Simulation summary

| Formula | Case | Functional | Remark | IR intensity per cell with the field normal to the surface [km/mol] |
|---|---|---|---|---|
| OH-terminated α-cristobalite SiO2(101) with 4.9 single Si-OH groups per nm² | band of the O-H stretch of weakly hydrogen-bonded OH bonded to Al and Si (one mode per cell) at the reacting site before the step Al-O-H* + Hf(NMe2)4 → Al-O-Hf(NMe2)3* + HNMe2 (earlier: AlMe3 monomer binds at O-H and loses Me as CH4, then H2O replaces the grafted group's Me with OH, releasing CH4 (twice)), 1.6 nm² surface cell | PBEsol | not checked against measurements | 0.0 |
| otherwise H-covered Si(111) | band of the wag of PH2 bonded to Si (one mode per cell) at the reacting site after the step PH3(g) → PH2* + H* (at two neighbouring top atoms (bare Si and bare Si)), 1.2 nm² cell | PBEsol | not checked against measurements; the product may have lower forms | 0.2 |